First-principles data

According to DFT (PBEsol), ordered Ba₀.₅Ca₀.₅ZnIn [#164] has an enthalpy of formation of -0.39 eV atom⁻¹.
At the rMS-RPBEl level, NiAgIn₄ [#123] shows an enthalpy of formation of -0.10 eV atom⁻¹.
At the r2SCAN+rVV10 level, HfWS₂Te₂ [#156] shows an enthalpy of formation of -0.76 eV atom⁻¹.
At the r2SCAN+D3(BJ) level, Hf₂ZrS₄Te₂ [#156] shows an enthalpy of formation of -1.58 eV atom⁻¹.
According to DFT (PBEsol), Ba₂PbF₆ [#71] has an enthalpy of formation of -3.38 eV atom⁻¹.
At the r2SCAN+rVV10+SOC level, LaCu₅F₈ [#119] (remark: doubtful: it includes the strain energy of another functional's geometry) shows an enthalpy of formation of -2.00 eV atom⁻¹.
At the PET-MAD-S 1.6 (machine-learned potential) level, In₃Ga₂AsBi₄ [#44] shows an enthalpy of formation of -0.10 eV atom⁻¹.
According to SevenNet-0 (machine-learned potential), Sr₂BaAl [#99] has an enthalpy of formation of -0.05 eV atom⁻¹.
According to vdW-DF-cx, Pd3TeS5 [Cm] has an enthalpy of formation of -0.33 eV atom⁻¹.
At the WC level, In4LaY [F-43m] shows an enthalpy of formation of -0.46 eV atom⁻¹.
At the hybrid DFT (HSE06) level, KLiTlSb [#160] (remark: doubtful: it includes the strain energy of another functional's geometry) shows an enthalpy of formation of -0.44 eV atom⁻¹.
According to r2SCAN+SOC, KBr₃ [#2] has an enthalpy of formation of -1.14 eV atom⁻¹.